Calculated properties

formula	system	theory	remark	peak cross-section of the O K-edge absorption (1st of 3 peaks) [Mb]	peak cross-section of the O K-edge absorption (2nd of 3 peaks) [Mb]	peak cross-section of the O K-edge absorption (3rd of 3 peaks) [Mb]
low-density amorphous InGaZnO4 (5.53 g/cm³)	O atom (neighbours Ga at 1.80 Å (which has 4 O), Zn at 1.95 Å (4 O), In at 2.08 Å (3 O); 1.72 Å from the defect) at an O vacancy (charge 0; the missing O was bonded to 3 In and 1 Ga; nearest metals In at 2.2 Å, Ga at 2.2 Å, In at 2.4 Å, In at 2.8 Å and In at 3.0 Å), 1 eV broadening, energy scale calibrated to ZnO's measured peak	r2SCAN with a full core hole	not checked against measurements; a learned potential made the glass	0.96	1.18	0.57